Computed values

When Ba2WMoO8 (space group I-4) is calculated with r2SCAN meta-GGA, the refractive indices for light polarised (across c) is 1.823 and the refractive indices for light polarised (along c) is 1.820.
We ran r2SCAN meta-GGA on cubic TiCoBi (space group F-43m, No. 216) (temperature: 300 K) and found that its cubic forces at classical thermal displacements percent of harmonic is 14, its four phonon percent of heat carrying phonons scattering is 12 and its tunnelling percent of conductivity is 0.00.
When TlTbSe2 (space group R-3m) (at 300 K) is calculated with r2SCAN+rVV10, the lattice thermal conductivity is 1.6 W/(m K), the isotopically pure lattice thermal conductivity is 1.6 W/(m K), the lattice thermal conductivity in 100 nm grains is 1.2 W/(m K), the lattice thermal diffusivity is 1.1 mm²/s, the isochoric heat capacity is 1.41 MJ/(m³ K) and the heat capacity weighted anharmonic linewidth percent of frequency is 2.5.
When the 3d core orbital of indium in cubic In4As3P (space group P-43m, No. 215) (reference: indium, in space group 139) is calculated with r2SCAN meta-GGA, the binding energy from the valence band top is 443.90 eV, the binding energy shift is 0.00 eV, the initial state part of the shift is -0.53 eV and the screening part of the shift is 0.53 eV.
When electrons in the conduction band of orthorhombic SiS2 is calculated with HSE06 with spin–orbit coupling, the Seebeck coefficient at 600 K (doping 1e+18 per cm³) is -625 μV/K, the Seebeck coefficient at 600 K (doping 1e+19 per cm³) is -427 μV/K, the Seebeck coefficient at 600 K (doping 1e+20 per cm³) is -234 μV/K and the Seebeck coefficient at 600 K (doping 1e+21 per cm³) is -76 μV/K.
We ran r2SCAN+rVV10 and r2SCAN on NbIrSe4 (space group Cm) and found that its mean electronic permittivity is 15.48.
When rhombohedral Ag2Mn(BO3)2 (space group R-3, No. 148) is calculated with r2SCAN+U, the mean phonon frequency (Ag) is 91 cm-1, the mean phonon frequency (Mn) is 335 cm-1, the mean phonon frequency (B) is 859 cm-1 and the mean phonon frequency (O) is 494 cm-1.
We ran HSE06 with spin–orbit coupling on holes in YBiO4 (space group P2/c) and found that its Seebeck coefficient at 900 K (doping 1e+18 per cm³) is 833 μV/K, its Seebeck coefficient at 900 K (doping 1e+19 per cm³) is 635 μV/K, its Seebeck coefficient at 900 K (doping 1e+20 per cm³) is 438 μV/K and its Seebeck coefficient at 900 K (doping 1e+21 per cm³) is 250 μV/K.
We ran HSE06 with spin–orbit coupling on electrons in the conduction band of h-WO3 (space group P6_3/mcm, No. 193) and found that its Seebeck coefficient at 600 K (doping 1e+18 per cm³) is -525 μV/K, its Seebeck coefficient at 600 K (doping 1e+19 per cm³) is -333 μV/K, its Seebeck coefficient at 600 K (doping 1e+20 per cm³) is -180 μV/K and its Seebeck coefficient at 600 K (doping 1e+21 per cm³) is -61 μV/K.
When rhombohedral NaSr3BiO6 (space group R-3c, No. 167) is calculated with r2SCAN meta-GGA, the mean phonon frequency (Na) is 210 cm-1, the mean phonon frequency (Sr) is 138 cm-1, the mean phonon frequency (Bi) is 166 cm-1 and the mean phonon frequency (O) is 352 cm-1.
When electrons in the conduction band of trigonal Ge2As2Te5 (space group P-3m1, No. 164) is calculated with r2SCAN with spin–orbit coupling (remark: The undoped crystal's own electrons and holes change the coefficient by 10 μV/K or more up to 10¹⁸ per cm³ at 300 K, up to 10¹⁹ at 600 K and up to 10²⁰ at 900 K, and the second set's often at heavier doping and lower temperature too. Those values, of which some even have their sign reversed, hang on the gap, and on giving electrons and holes the same relaxation time. r2SCAN usually makes a gap too narrow. HSE06 gives these bands a gap of 0.37 eV), the Seebeck coefficient at 600 K (doping 1e+18 per cm³) is 13 μV/K, the Seebeck coefficient at 600 K (doping 1e+19 per cm³) is -121 μV/K, the Seebeck coefficient at 600 K (doping 1e+20 per cm³) is -200 μV/K and the Seebeck coefficient at 600 K (doping 1e+21 per cm³) is -103 μV/K.
When tetragonal Zn3MnSe4 (space group I-42m, No. 121) is calculated with r2SCAN and PBEsol+U, the largest shear thickness coupling k2 is 0.0 %, the largest clamped film e31f is 0.03 C/m² and the largest harvesting figure is 0.01 GPa.